decomposition of adsorbed CH3C(O)2CHC(CH3)O to adsorbed CH3C(CH)O and adsorbed CH3C(O)O on the Co(0001) surface by rev-vdW-DF2 (remark: not checked against measurements) → surface reaction energy ΔE, each adsorbate in its own cell -0.65 eV
BF(OH2) + F⁻ channel of DEA to gaseous BF2(OH2) by B2GP-PLYP-D3(BJ)//ωB97X-D3(BJ) (remark: not checked against measurements; a ligand is only loosely held, with no true bond) → 0 K thermochemical limit for the reaction 1.71 eV